Calculated properties

With SOGGA11, we obtain for tetragonal KCu₂VO₄ (space group #121) a theoretical energy gap of 0.6 eV.
Calculations on tetragonal HfWGeSi₃ (space group #99) with r2SCAN yield an electron-phonon resistivity at 300 K of 19 μΩ cm.
Calculations on Zn2Al (space group C2/m) with HISS yield an atomic volume of 15 Å³ per atom.
Calculations on cubic NbRhSb (space group #216) with PBEsol yield a magnetization M of 0.2 μB/atom.
With PBEsol, we obtain for orthorhombic CsGaH₂ (space group #63) (remark: without LO-TO splitting) a maximum zone-center phonon frequency (no LO-TO splitting) of 1591 cm^-1.
Calculations on zinc-blende CdS (space group #216) (uniaxial strain ε = -2% along [110]) with r2SCAN yield an E_strained − E_unstrained of 1.740 meV/atom and a uniaxial stress (tension positive) of -0.994 GPa.
With rVV10, we obtain for SnPtS3Te (space group P3m1) a D(E) averaged from about 0.2 eV below to about 0.2 eV above EF of 0.194 states/eV per atom, a polycrystalline shear modulus in the Voigt-Reuss-Hill approximation of 19.99 GPa, an E_VRH of 52.11 GPa, a c11 of 118.9 GPa, a c12 of 47.21 GPa and a c13 of 31.89 GPa.
With HSE06, we obtain for trigonal Fe₂Co (space group #164) ((0001)-plane biaxial strain: -3%) an atomic volume of 11 Å³ per atom.
Calculations on monoclinic Cu₂Te₂S (space group #12) ((001)-plane biaxial strain: +3%) with r²SCAN+SOC yield a D(E) averaged from about 0.2 eV below to about 0.2 eV above EF of 0.455 states/eV per atom, an E_strained − E_unstrained of 5.790 meV/atom and a mean biaxial stress (tension positive) of 1.283 GPa.
With PET-OMat-S (machine-learned potential), we obtain for tetragonal MgZnSn₂As₄ (space group #82) ((100)-plane biaxial strain: +2%) an atomic volume of 28 Å³ per atom.
With SOGGA, we obtain for rhombohedral KNa₂Au₃SbAs (space group #160) (remark: without LO-TO splitting) a maximum zone-center phonon frequency (no LO-TO splitting) of 228 cm^-1.
Calculations on rhombohedral CaSb₂TiO₆ (space group #146) with PBEsol yield a bulk elastic modulus of 49 GPa.
Calculations on tetragonal YTaGa (space group #129) (constrained to the ScTaGa lattice) with HSE12s yield a theoretical energy gap of 0.0 eV.
Calculations on AuCu (space group R-3m) with WC yield a ρλ figure of merit for basal-plane transport of 7.819 10⁻¹⁶ Ω m² and a ρλ product along [001] of 8.449 10⁻¹⁶ Ω m².
With PBEsol, we obtain for cubic MgTiF₆ (space group #225) a total (electronic + ionic) dielectric constant of 6.
Calculations on trigonal ScY₃Ga₂N₆ (space group #156) with PBEsol yield a c33 of 124.4 GPa, a c44 of 48.97 GPa, a Poisson's ratio (Hill) of 0.376, a polycrystalline longitudinal elastic wave velocity vl of 5.880 km/s, a transverse acoustic velocity vT in polycrystalline form of 2.623 km/s and a Debye temperature from elastic constants of 357.3 K.